Computed values

We ran DFT (r2SCAN) on CrIr₆Mo (space group P6̄m2) and found that its nearest neighbours (Cr–Ir) is 2.69 Å, its nearest neighbours (Ir–Ir) is 2.69 Å and its nearest neighbours (Mo–Ir) is 2.69 Å.

When Cd₂Rb₂S₄Sr (space group C2/m) is calculated with r2SCAN+rVV10, the electron effective mass is 0.31 electron masses.

We ran r2SCAN shifted to the HSE06 gap on F₆K₂Zr (space group C2/c) and found that its refractive index at long wavelengths is 1.50, its electronic permittivity is 2.24, its refractive index at 589 nm is 1.51, its birefringence at long wavelengths is 0.034, its birefringence at 589 nm is 0.036 and its Abbe number is 90. Experimentally, it has a refractive index of 1.465 (monoclinic).

We ran r2SCAN+U on PbFe2PaO8 (space group I-4m2) and found that its magnetic moment is 0.01 μB per atom.